Calculated properties

Q: What does r2SCAN + spin-orbit coupling give for Fe3AsN (space group I4/mcm)?
A: The magnetocrystalline anisotropy K is -0.48 MJ/m³ and the magnetocrystalline anisotropy energy is -0.059 meV per magnetic atom.

Q: What does r2SCAN + spin-orbit coupling give for MoPt6Ga (space group P4/mmm)?
A: The magnetocrystalline anisotropy K is 0.061 MJ/m³ and the magnetocrystalline anisotropy energy is 0.046 meV per magnetic atom.

Task: estimate the r2SCAN + spin-orbit coupling result for hole carriers in CuAuTeSe3 (space group P2_1/m) (remark: The undoped crystal's own electrons and holes change the coefficient by 10 μV/K or more up to 10¹⁹ per cm³ at 300 K, up to 10²⁰ at 600 K and up to 10²⁰ at 900 K, and the second set's often at heavier doping and lower temperature too. Those values, of which some even have their sign reversed, hang on the gap, and on giving electrons and holes the same relaxation time. r2SCAN usually makes a gap too narrow. HSE06 gives these bands a gap of 0.37 eV).
Answer: maximum power factor per unit relaxation time (PF/τ) at 600 K 18 ×10¹⁰ W/(m K² s) and maximum power factor per unit relaxation time (PF/τ) at 900 K 30 ×10¹⁰ W/(m K² s)

Task: estimate the r2SCAN result for ScCoSb (space group P6_3mc).
Answer: θ_CW 6.5 K, bandwidth of the spin-wave dispersion 112 meV and maximum spin-wave velocity 18 km s⁻¹

Task: estimate the r2SCAN+rVV10 result for BaSrGa (space group I4mm).
Answer: abs(C_Q) for Sr 27.5 MHz, Sr NQR frequency ν_NQR (highest line) 4.59 MHz, gallium electric field gradient (V_zz) -2.49 ×10²¹ V/m², Ga quadrupolar asymmetry parameter η_Q 0.00, abs(C_Q) for Ga 10.3 MHz and Ga NQR frequency ν_NQR (highest line) 5.14 MHz

Task: estimate the r2SCAN result for Sr5Sn2As (space group I4/mcm).
Answer: electron count per formula unit in the interstitial region 0.35

Task: estimate the r2SCAN result for AuAsSe (space group P1).
Answer: visible light transmittance of a 10 nm film 37 %

Task: estimate the r2SCAN + spin-orbit coupling result for MgFeInO4 (space group Imma).
Answer: m_orb(Fe) for M ∥ b 0.015 μB and orbital contribution to the Fe magnetic moment with spins oriented along the c axis 0.016 μB